Calculated properties

crystal, space group, method, result
rubidium neodymium yttrium selenide Rb2NdYSe4, No. 10, r²SCAN+rVV10, energy separation between the two highest valence bands 0.00 eV
Ba6PtAgAu2, R3, r2SCAN, ħω_p 1.85 eV; root-mean-square Fermi velocity 2.94 ×10⁵ m/s; ρ_0 × λ 45.9 ×10⁻¹⁶ Ω m²; lowest plasma frequency ω_p 1.69 eV; maximum plasma energy ħω_p 2.14 eV; ρ × λ (best axis) 38.0 ×10⁻¹⁶ Ω m²